Calculated properties

We ran DFT-r2SCAN on an In atom (bonded to 6 O; 3.84 Å from the defect) at an O vacancy with one H 2.5 Å away (charge +1; as H on metal; the missing O was bonded to 3 Ga; the metals nearest to the vacant site are Ga at 1.8 Å, Ga at 2.2 Å, Ga at 2.3 Å, Zn at 2.8 Å and Ga at 3.1 Å) in In-Ga-Zn oxide (amorphous, 1:4:1 metal atomic ratio) (remark: not checked against measurements; a learned potential made the glass; without the cell's charged background, about 0.2 eV higher per unit of positive charge; with the core hole its sign may differ) and found that its initial-state In 1s binding energy relative to the average for indium in the defect-free film is -0.39 eV and its ΔE_B(In 1s, initial state) with respect to the same site in the defect-free cell is -0.25 eV.